reaction Al(N(CH3)2)2(iPr-amd)* → Al(N(CH3)2)(iPr-amd)* + N(CH3)2* on Al/Co-terminated CoAl(110), iPr-amd: N,N'-diisopropylacetamidinate
functional: r2SCAN+rVV10//rev-vdW-DF2
remark: this method puts whole depositions too far uphill; the slab's lower magnetic state isn't used
reaction energy at infinite separation of the adsorbed species: -1.07 eV

cleavage of iodine from surface-bound SiIOCH(CH3)2, with SiOCH(CH3)2 and I both staying adsorbed, on C54-TiSi2(111) terminated by silicon
functional: RPBE//rev-vdW-DF2
remark: not checked against measurements
reaction energy at infinite separation of the adsorbed species: 0.11 eV

bare W(110), reaction Mo(CO)6 → Mo(CO)5* + CO* at a full inhibitor layer of (dimethylamino)trimethylsilane (bound by SiMe3(NMe2) → SiC5H14N* + ½ H2; 2.0 per nm²), less one molecule per cell,, 1.48 nm² cell
functional: rev-vdW-DF2//r2SCAN+rVV10
remark: not checked against measurements; other bonds change too
reaction energy from the separated reactants to the adsorbed products: -5.51 eV

fluorinated monoclinic ZrO2(-111), with 18.0 F per nm², etch step *ZrF5 + *O + HF(g) + HF(g) → *ZrF5-F + *O-H + HF(g) (HF splitting its H-F bond over ZrF5 and O, with a second HF as the proton's relay), 1.33 nm² slab model
functional: HSE06-D3(BJ)//r2SCAN+rVV10
remark: not checked against measurements; other bonds change too; the product isn't quite the equation's; the surface is metastable, as it has a lower form
energy of the separated products relative to the separated reactants: 0.21 eV
adsorbed product complex energy with respect to the isolated reactants: -0.22 eV
desorption energy of the gas-phase product: 0.43 eV

reaction Ni(tmeda)Cl2* + SiCl3* → Ni(tmeda)Cl* + SiCl4* on Ni/Si-terminated NiSi(111), tmeda: tetramethylethylenediamine
functional: rev-vdW-DF2
remark: this method puts whole depositions too far uphill
reaction energy at infinite separation of the adsorbed species: -0.59 eV

CH2NH* dissociation to CHNH* + H* on Si-terminated RhSi(011), a MnP-type structure indexed with b < a < c
functional: RPBE//rev-vdW-DF2
remark: not checked against measurements
reaction energy at infinite separation of the adsorbed species: 0.11 eV

surface reaction HBr* + O* → OH* + Br* on the Mo(321) surface
functional: rev-vdW-DF2
remark: not checked against measurements
reaction energy at infinite separation of the adsorbed species: -1.95 eV

surface reaction HI* + O* → OH* + I* on the Cu(111) surface
functional: optB88-vdW//rev-vdW-DF2
remark: not checked against measurements
reaction energy at infinite separation of the adsorbed species: -2.12 eV